parkerite-type Bi₂Pd₃Se₂, under uniaxial strain of -1.5% in the [001] direction | GGA-PBEsol | density of states within about 0.4 eV of the Fermi level 0.339 states/eV per atom | energy relative to the unstrained cell 0.743 meV/atom | uniaxial stress, positive in tension -0.708 GPa
CdPt₂Cr (space group P4/mmm), under uniaxial strain of +2.4% in the [110] direction | TASK | density of states within about 0.4 eV of the Fermi level 0.675 states/eV per atom | largest spin moment on one atom 3.590 μB
Ge₉C₇ (space group P3m1) | optB88-vdW | density of states within about 0.4 eV of the Fermi level 0.238 states/eV per atom
Sn₃NbSe₇Te (space group P3m1) | LDA | density of states within about 0.4 eV of the Fermi level 0.592 states/eV per atom
Ga₆ScY₅La₃ (space group F222) | SG4 | density of states within about 0.4 eV of the Fermi level 0.983 states/eV per atom
FeCd₂O₃Cl (space group P4/nmm) | rev-vdW-DF2 | density of states within about 0.4 eV of the Fermi level 0.473 states/eV per atom | spin polarisation near the Fermi level -67.33 % | largest spin moment on one atom 3.377 μB
NiCo₉Ta₂ (space group P4/mmm) | HISS (remark: doubtful: the cell isn't fully relaxed) | density of states within about 0.4 eV of the Fermi level 0.339 states/eV per atom | spin polarisation near the Fermi level 20.08 % | largest spin moment on one atom 2.288 μB
In₃Cu₁₂Fe (space group P4/mmm), uniaxial ε_[100] = +4.5%, ε_⊥ = 0 | r²SCAN | density of states within about 0.4 eV of the Fermi level 0.377 states/eV per atom | spin polarisation near the Fermi level -24.67 % | largest spin moment on one atom 3.115 μB | energy relative to the unstrained cell 11.70 meV/atom | uniaxial stress, positive in tension 6.196 GPa
W2Mo2CrN5 (space group P3m1), at 10 GPa | GGA-PBEsol | density of states within about 0.4 eV of the Fermi level 0.601 states/eV per atom
Ni₉GeSb₂ (space group P4/mmm), uniaxial ε_[001] = -3%, ε_⊥ = 0 | HSE | density of states within about 0.4 eV of the Fermi level 0.406 states/eV per atom | energy relative to the unstrained cell 9.934 meV/atom | uniaxial stress, positive in tension -9.010 GPa
SnAl₅Ag₁₂ (space group P-62m) | HSE | density of states within about 0.4 eV of the Fermi level 0.265 states/eV per atom
NiPtGe₂ (space group Pm), -1.2% biaxial strain parallel to (100) | GGA-PBEsol | density of states within about 0.4 eV of the Fermi level 0.320 states/eV per atom | energy relative to the unstrained cell 3.212 meV/atom | mean in-plane stress, positive in tension -2.848 GPa